Q: What does PW91 give for Pb$_3$S$_2$Se (I4/mmm, tetragonal) (+1% uniaxial strain along [001])?
A: The calculated minimum vertical band gap is 0.398 eV.